| formula | space group | system | theory | remark | result |
|---|---|---|---|---|---|
| Mg₃SSe₂ | Immm, No. 71 | (001) in-plane biaxial strain of +2%, no out-of-plane cell relaxation | SOGGA11 | - | strain energy per atom 7.461 meV/atom; average in-plane stress (σxx + σyy)/2 (tensile > 0) 3.112 GPa |
| In3Al2GaSb6 | P31m | +1.5% biaxial strain in the (0001) plane, other dimensions held | r²SCAN | - | strain energy per atom 5.171 meV/atom; average in-plane stress (σxx + σyy)/2 (tensile > 0) 1.662 GPa |
| AlNbO₆Pb₂ | Fm3̄m, No. 225 | sheared by +2.4% between the [001] and [110] axes | r2SCAN+rVV10 | - | strain energy per atom 2.517 meV/atom; shear component of the stress tensor 2.806 GPa |
| As₆In₇P | R3m, No. 160 | uniaxial strain ε = -2% along [112̄0] | r²SCAN | - | strain energy per atom 2.898 meV/atom; uniaxial stress σ (positive in tension) -1.665 GPa |
| Al₂GaN₄Sc | P3m1, No. 156 | uniaxial strain ε = -0.5% along [0001] | MACE-MPA-0 (machine-learned potential) | - | strain energy per atom 0.200 meV/atom; uniaxial stress σ (positive in tension) -1.074 GPa |
| PbBrI | P21/m | +2% biaxial strain in the (100) plane | rVV10 | - | strain energy per atom 2.377 meV/atom; average in-plane stress (σxx + σyy)/2 (tensile > 0) 0.472 GPa |
| cubic AsGa | - | sheared by +4.5% between the [001] and [110] axes | r2SCAN+SOC | - | strain energy per atom 8.664 meV/atom; shear component of the stress tensor 2.710 GPa |
| In4AlP4Sb | Imm2 | +1.5% uniaxial strain along [010] | GFN1-xTB (tight binding) | - | strain energy per atom 1.029 meV/atom; uniaxial stress σ (positive in tension) 0.863 GPa |
| Al₂NP | P3m1, No. 156 | biaxially strained by +0.8% in the (112̄0) plane | GAM | - | strain energy per atom 1.290 meV/atom; average in-plane stress (σxx + σyy)/2 (tensile > 0) 1.806 GPa |
| AlAs | P4₂/mnm, No. 136 | uniaxial strain ε = -1.2% along [110] | GFN1-xTB (tight binding) | - | strain energy per atom 0.550 meV/atom; uniaxial stress σ (positive in tension) -0.616 GPa |
| CuGaMg₄ | I422, No. 97 | biaxially strained by -1.5% in the (100) plane | GGA-PBEsol | doubtful | strain energy per atom 1.523 meV/atom |
| SnSi7 | Cm | +1.6% biaxial strain in the (001) plane | GGA-PBEsol | - | strain energy per atom 5.628 meV/atom; average in-plane stress (σxx + σyy)/2 (tensile > 0) 2.565 GPa |
| CdMgO₃Zn | P3m1, No. 156 | biaxially strained by -1.5% in the (0001) plane | r²SCAN | - | strain energy per atom 3.826 meV/atom; average in-plane stress (σxx + σyy)/2 (tensile > 0) -3.031 GPa |
| CuGaSeTe | I2₁2₁2₁, No. 24 | biaxially strained by +1.6% in the (100) plane | PET-OMat-S+D3(BJ) (machine-learned potential) | - | strain energy per atom 2.352 meV/atom; average in-plane stress (σxx + σyy)/2 (tensile > 0) 0.984 GPa |
| Pt₂SrZn₃ | P6/mmm, No. 191 | sheared by +3.38% between the [112̄0] and [11̄00] axes | PET-MAD-S 1.6 (machine-learned potential) | - | strain energy per atom 2.603 meV/atom; shear component of the stress tensor 1.312 GPa |
| Cs2SrPb2Se4 | C2/m | -1.5% biaxial strain in the (001) plane | optPBE-vdW | - | strain energy per atom 2.243 meV/atom; average in-plane stress (σxx + σyy)/2 (tensile > 0) -0.623 GPa |
| ordered Cd₀.₅Zn₀.₅Se | P4̄m2, No. 115 | biaxially strained by -1% in the (001) plane | r²SCAN | - | strain energy per atom 1.025 meV/atom; average in-plane stress (σxx + σyy)/2 (tensile > 0) -0.598 GPa |
| Mg2Cd3S3Se2 | R3m | +3% biaxial strain in the (0001) plane, other dimensions held | PET-MAD-S 1.6+D3(BJ) (machine-learned potential) | - | strain energy per atom 17.24 meV/atom; average in-plane stress (σxx + σyy)/2 (tensile > 0) 3.437 GPa |
| GaAl2P2As | I-4m2 | +4.5% biaxial strain in the (001) plane, other dimensions held | GFN1-xTB (tight binding) | - | strain energy per atom 36.83 meV/atom; average in-plane stress (σxx + σyy)/2 (tensile > 0) 5.440 GPa |
| AuInS₂ | R3̄m, No. 166 | uniaxial strain ε = +2% along [0001] | r²SCAN | - | strain energy per atom 5.904 meV/atom; uniaxial stress σ (positive in tension) 4.004 GPa |
| GeKMg₃P₄Rb | P2, No. 3 | uniaxial strain ε = -2.4% along [001] | GGA-PBEsol | - | strain energy per atom 1.350 meV/atom; uniaxial stress σ (positive in tension) -0.756 GPa |
| Al₂MnV | F4̄3m, No. 216 | uniaxial strain ε = -1% along [110] | optB86b-vdW | - | strain energy per atom 0.654 meV/atom; uniaxial stress σ (positive in tension) -1.607 GPa |
| FrInO₂ | I4̄2d, No. 122 | +2% strain along the [100] axis, no transverse cell relaxation | GGA-PBEsol | - | strain energy per atom 2.552 meV/atom; uniaxial stress σ (positive in tension) 1.912 GPa |
| CsBrF2 | R-3m | +1.5% biaxial strain in the (0001) plane | r²SCAN | - | strain energy per atom 0.941 meV/atom; average in-plane stress (σxx + σyy)/2 (tensile > 0) 0.412 GPa |